First-principles data

r2SCAN meta-GGA run on rhombohedral Ti3TaFe8 [R3m, No. 160] finished: elastic modulus c11 = 302 GPa, elastic modulus c12 = 94.1 GPa, elastic modulus c13 = 82.0 GPa, elastic modulus c33 = 310 GPa, elastic modulus c44 = 90.8 GPa, elastic modulus c14 = -17.0 GPa
r2SCAN meta-GGA run on SrSnO3 [C2/c] (remark: elastically unstable) finished: elastic modulus c11 = 164 GPa, elastic modulus c12 = 95.2 GPa, elastic modulus c13 = 58.0 GPa, elastic modulus c22 = 154 GPa, elastic modulus c23 = 98.6 GPa, elastic modulus c33 = 187 GPa
r2SCAN meta-GGA run on orthorhombic ordered Ba0.5Sr0.5Ir [Amm2, No. 38] finished: elastic modulus c44 = 24.3 GPa, elastic modulus c55 = 13.7 GPa, elastic modulus c66 = 15.5 GPa
r²SCAN+rVV10 run on Cu2As2Se5 [C2/m] finished: elastic modulus c44 = 27.5 GPa, elastic modulus c55 = 8.3 GPa, elastic modulus c66 = 9.9 GPa, elastic modulus c15 = -1.9 GPa, elastic modulus c25 = -0.7 GPa, elastic modulus c35 = -7.8 GPa
r²SCAN+rVV10 run on BiSbSe3 [Pnma] finished: elastic modulus c44 = 5.9 GPa, elastic modulus c55 = 8.3 GPa, elastic modulus c66 = 20.2 GPa
r2SCAN meta-GGA run on Zr2NiPt [P21/m] finished: elastic modulus c46 = 1.1 GPa
r2SCAN meta-GGA run on Rh2O3(III)-type In2O3 finished: elastic modulus c44 = 77.3 GPa, elastic modulus c55 = 80.1 GPa, elastic modulus c66 = 61.9 GPa
r2SCAN meta-GGA run on monoclinic Na5InS4 [P21/m, No. 11] finished: elastic modulus c46 = -6.0 GPa
r2SCAN meta-GGA run on monoclinic BaSi2TeO8 [C2/m, No. 12] finished: elastic modulus c11 = 111 GPa, elastic modulus c12 = 61.0 GPa, elastic modulus c13 = 23.6 GPa, elastic modulus c22 = 238 GPa, elastic modulus c23 = 45.7 GPa, elastic modulus c33 = 116 GPa
r2SCAN meta-GGA run on monoclinic BiVO4 [C2, No. 5] finished: elastic modulus c44 = 16.4 GPa, elastic modulus c55 = 57.7 GPa, elastic modulus c66 = 13.9 GPa, elastic modulus c15 = 18.0 GPa, elastic modulus c25 = -16.4 GPa, elastic modulus c35 = 19.0 GPa
r²SCAN+U run on BaCo(CO3)2 [P-1] finished: elastic modulus c11 = 177 GPa, elastic modulus c12 = 79.0 GPa, elastic modulus c13 = 54.6 GPa, elastic modulus c22 = 179 GPa, elastic modulus c23 = 52.1 GPa, elastic modulus c33 = 73.4 GPa
r2SCAN meta-GGA run on monoclinic Sr3PtIn3 [C2/m, No. 12] finished: elastic modulus c44 = 27.6 GPa, elastic modulus c55 = 25.2 GPa, elastic modulus c66 = 13.0 GPa, elastic modulus c15 = -3.1 GPa, elastic modulus c25 = 6.8 GPa, elastic modulus c35 = -1.5 GPa
r2SCAN meta-GGA run on monoclinic ordered AgTe0.5S1.5 [Cc, No. 9] finished: elastic modulus c11 = 55.8 GPa, elastic modulus c12 = 29.1 GPa, elastic modulus c13 = 16.8 GPa, elastic modulus c22 = 62.7 GPa, elastic modulus c23 = 23.2 GPa, elastic modulus c33 = 38.9 GPa
r²SCAN+rVV10 run on triclinic C14H12CdN8S2 [P-1, No. 2] finished: elastic modulus c45 = 1.0 GPa, elastic modulus c46 = 0.4 GPa, elastic modulus c56 = -2.8 GPa
r2SCAN meta-GGA run on rhombohedral Sc2FeRu3 [R-3m, No. 166] finished: elastic modulus c11 = 264 GPa, elastic modulus c12 = 168 GPa, elastic modulus c13 = 117 GPa, elastic modulus c33 = 274 GPa, elastic modulus c44 = 50.8 GPa, elastic modulus c14 = 12.6 GPa
r²SCAN+U run on monoclinic Ge2V2O7 [C2/c, No. 15] finished: elastic modulus c11 = 91.0 GPa, elastic modulus c12 = 77.1 GPa, elastic modulus c13 = 78.5 GPa, elastic modulus c22 = 207 GPa, elastic modulus c23 = 121 GPa, elastic modulus c33 = 200 GPa
r2SCAN meta-GGA run on orthorhombic Eu2Si [Pnma, No. 62] finished: elastic modulus c44 = 20.7 GPa, elastic modulus c55 = 21.3 GPa, elastic modulus c66 = 29.4 GPa
r²SCAN+U run on SrFe3O(PO4)3 [P21/m] finished: elastic modulus c44 = 37.7 GPa, elastic modulus c55 = 36.9 GPa, elastic modulus c66 = 52.3 GPa, elastic modulus c15 = -16.0 GPa, elastic modulus c25 = -6.1 GPa, elastic modulus c35 = 0.6 GPa
r²SCAN+rVV10 run on monoclinic Zn(BF4)2 [C2/c, No. 15] finished: elastic modulus c46 = 0.2 GPa
r2SCAN meta-GGA run on tetragonal Ba4LaO5 [I4, No. 79] finished: elastic modulus c16 = -2.5 GPa
r2SCAN meta-GGA run on orthorhombic MgIrPdZn [Pmmm, No. 47] finished: elastic modulus c44 = 57.6 GPa, elastic modulus c55 = 93.1 GPa, elastic modulus c66 = 104 GPa
r²SCAN+rVV10 run on monoclinic C6H12O4S [P21, No. 4] finished: elastic modulus c44 = 14.4 GPa, elastic modulus c55 = 7.8 GPa, elastic modulus c66 = 8.6 GPa, elastic modulus c15 = 0.9 GPa, elastic modulus c25 = -0.9 GPa, elastic modulus c35 = 2.6 GPa
r2SCAN meta-GGA run on Na3MnH8 [I-42m] finished: elastic modulus c11 = 84.1 GPa, elastic modulus c12 = 13.2 GPa, elastic modulus c13 = 26.5 GPa, elastic modulus c33 = 54.0 GPa, elastic modulus c44 = 26.5 GPa, elastic modulus c66 = 15.2 GPa
r²SCAN+rVV10 run on triclinic C8H20N6NiS2 [P-1, No. 2] finished: elastic modulus c45 = -1.2 GPa, elastic modulus c46 = -2.4 GPa, elastic modulus c56 = 0.6 GPa
r2SCAN meta-GGA run on W2Cr [Cmcm] finished: elastic modulus c11 = 526 GPa, elastic modulus c12 = 187 GPa, elastic modulus c13 = 190 GPa, elastic modulus c22 = 489 GPa, elastic modulus c23 = 223 GPa, elastic modulus c33 = 497 GPa
r2SCAN meta-GGA run on tetragonal CrRh3Zn2 [P4/mmm, No. 123] finished: elastic modulus c11 = 257 GPa, elastic modulus c12 = 165 GPa, elastic modulus c13 = 175 GPa, elastic modulus c33 = 250 GPa, elastic modulus c44 = 123 GPa, elastic modulus c66 = 126 GPa
r2SCAN meta-GGA run on tetragonal MgTi [P4/nmm, No. 129] finished: elastic modulus c11 = 173 GPa, elastic modulus c12 = -3.9 GPa, elastic modulus c13 = 34.0 GPa, elastic modulus c33 = 131 GPa, elastic modulus c44 = 60.1 GPa, elastic modulus c66 = -0.4 GPa
r2SCAN meta-GGA run on orthorhombic Sr3SiP4 [Pnma, No. 62] finished: elastic modulus c44 = 28.9 GPa, elastic modulus c55 = 22.1 GPa, elastic modulus c66 = 42.1 GPa
r2SCAN meta-GGA run on monoclinic W2N3 [Cm, No. 8] finished: elastic modulus c46 = -4.0 GPa
r2SCAN meta-GGA run on Hf2BC [Cmcm] finished: elastic modulus c11 = 434 GPa, elastic modulus c12 = 137 GPa, elastic modulus c13 = 97.9 GPa, elastic modulus c22 = 391 GPa, elastic modulus c23 = 104 GPa, elastic modulus c33 = 463 GPa
r²SCAN+rVV10 run on Sr2Mg2Sb3 [C2/m] finished: elastic modulus c11 = 76.7 GPa, elastic modulus c12 = 19.1 GPa, elastic modulus c13 = 19.8 GPa, elastic modulus c22 = 80.7 GPa, elastic modulus c23 = 28.5 GPa, elastic modulus c33 = 71.2 GPa
r2SCAN meta-GGA run on Y3Pd7 [C2/m] finished: elastic modulus c11 = 167 GPa, elastic modulus c12 = 102 GPa, elastic modulus c13 = 80.5 GPa, elastic modulus c22 = 169 GPa, elastic modulus c23 = 101 GPa, elastic modulus c33 = 200 GPa